Calculated properties

α-cristobalite SiO2(101) surface with 4.9 single silanol groups per nm², surface O atom (bonded to H and Si, and to Ga of the adsorbate; donating an H bond to O; 0.1 Å below the adsorbate-free surface's top heavy atom) beside the adsorbed product of the step O-H* + GaEt3 → O-GaEt2* + C2H6, adsorption density 0.61 nm⁻² by r2SCAN ΔSCF on r2SCAN+rVV10 geometries (remark: its lab check passed, but had no case like this; the product may have lower forms) -> EB(O 1s) (adsorbate-free surface E_vac = 0, calibrated to one experimental line) 539.07 eV, oxygen 1s core-electron binding energy shift (ΔCEBE) from the same level in the substrate 1.09 eV, ΔBE_initial(O 1s) vs. substrate peak 0.99 eV, ΔBE_final(O 1s) vs. substrate peak 0.10 eV
free pair of neutral beryllium and argon atoms, energetically lowest electronic state obtained by scalar-relativistic r2SCAN -> energy of the second-lowest electron configuration found relative to the lowest at r = 0.35 Å 0.95 eV, energy of the second-lowest electron configuration found relative to the lowest at r = 0.5 Å 0.88 eV, energy of the second-lowest electron configuration found relative to the lowest at r = 0.6 Å 0.25 eV, energy of the second-lowest electron configuration found relative to the lowest at r = 0.7 Å 0.41 eV, energy of the second-lowest electron configuration found relative to the lowest at r = 0.8 Å 0.75 eV, energy of the second-lowest electron configuration found relative to the lowest at r = 1.2 Å 0.93 eV
non-crystalline In–Ga–Zn oxide with [In]:[Ga]:[Zn] = 3:1:2, Zn atom (bonded to 4 O; 3.21 Å from the defect) at an O vacancy (charge +2; the missing O was bonded to 3 In and 1 Ga; nearest metals Ga at 2.2 Å, In at 2.3 Å, In at 2.4 Å, In at 2.5 Å and Zn at 3.2 Å) by DFT-r2SCAN (remark: such values missed their lab check; a learned potential made the glass) -> C_Q (e²qQ/h) of ⁶⁷Zn 19.7 MHz, EFG asymmetry parameter η 0.63
borophosphosilicate glass (Si28B6P4O75, B:P:Si = 3:2:14), one N2 molecule, lowest-energy site in one cell, centered 3.13 Å from the nearest atom of the pristine glass, shortest contact N–O 2.96 Å by r2SCAN+rVV10 (remark: not checked against measurements; the glass is a bond-switching model) -> solution energy E_sol (gas-phase reference, negative = bound) -0.29 eV, zero-point correction to the dissolution energy 0.03 eV
oxygen interstitial (O_i) in low-density amorphous InGaZnO4, density 5.53 g/cc, charge 0, as a peroxide ion, with O bonded to Ga at 1.99 Å, Zn at 2.10 Å, Zn at 2.43 Å, and O bonded to Zn at 1.98 Å, Zn at 2.01 Å by DFT-r2SCAN (remark: a learned potential made the glass) -> O–O bond length 1.487 Å, ω_max of the defect (harmonic, host fixed) 843 cm^-1, average Bader charge of those O atoms -0.70 e
bare monoclinic HfO2(-111), ordered monolayer of the sulfonic acid C18H38O3S (R-SO3H → RSO3* + H*, R = octadecyl, H* on a surface anion), 4.58 molecules per nm², 2 per cell by rev-vdW-DF2 (remark: not checked against measurements) -> monolayer formation energy per molecule from the uncoated substrate and the vapor (negative values favorable) -3.71 eV, ΔE_rxn per unit area (vs uncoated surface + gas, negative if exothermic) -17.0 eV/nm²
non-crystalline In–Ga–Zn oxide with [In]:[Ga]:[Zn] = 5:1:6, O atom (neighbours In at 2.23 Å (which has 6 O), In at 2.36 Å (6 O), Zn at 2.38 Å (5 O), In at 2.39 Å (4 O), In at 2.40 Å (6 O); 2.5 Å from the defect) at an O vacancy (charge +1; the missing O was bonded to 2 In and 2 Zn; nearest metals In at 1.7 Å, In at 2.1 Å, Zn at 2.4 Å, Zn at 2.7 Å and Zn at 2.9 Å) by HSE06 on r2SCAN geometries (remark: a learned potential made the glass; it may ionize in a larger cell; this form is never the stable one in HSE06) -> local s spin magnetization inside the PAW sphere 0.006 electrons, p spin population ρp inside the atom's PAW sphere 0.063 electrons
interstitial F in amorphous Ga2O3, at a site where it rests at charge -1 as a fluoride ion, with F bonded to Ga at 2.00 Å, Ga at 2.14 Å, Fermi level at the conduction band minimum, against ½F2 by HSE06 (relaxed in HSE06) (remark: a learned potential made the glass; not checked against measurements; one site in one model) -> formation energy of the defect in the -1 charge state -4.02 eV